First-principles data

| Compound | System | Theory | Shortest bond from adsorbate Cl to surface In [Å] | Shortest bond from adsorbate In to surface O [Å] | d_min(H···Cl) for O-H···Cl hydrogen bonds donated by the surface [Å] | Largest change in indium-chlorine bond length on adsorption [Å] |
|---|---|---|---|---|---|---|
| InCl3 adsorbed on hydroxylated bixbyite In2O3(111), with 3.4 bridging OH per nm² | coverage 0.56 per nm², intact | r²SCAN+rVV10 | 2.77 | 2.18 | 2.10 | 0.185 |